1. Si(100)-(2×1) slab with one NH2 at the same end of every dimer in a row and one H at the opposite end, surface Si atom (bonded to N and 2 Si, and to O of the adsorbate; 1.6 Å below the adsorbate-free surface's top heavy atom) beside reacted CO2 (inserted into a surface Si-Si bond), at a coverage of 0.85/nm²: r²SCAN+rVV10 (remark: other products may be lower) Si-N bond distance 1.71 Å, bonded Si–Si distance 2.35 Å, Si–O(ads) bond length 1.69 Å
2. clean Pd(111) surface, Si atom (in C6H14NSi; bonded to N, and to 3 Pd of the surface) of reacted SiH3(NiPr2) (split into C6H14NSi (on Pd) and 3 × H (on Pd)), at a coverage of 0.95/nm²: r²SCAN+rVV10 (remark: other products may be lower) Si-N bond distance 1.69 Å, smallest r(Si–Pd) to a substrate atom 2.25 Å, longest Si–Pd(surf) bond length 2.26 Å, vertical position with respect to the top non-H surface atom prior to adsorption 1.6 Å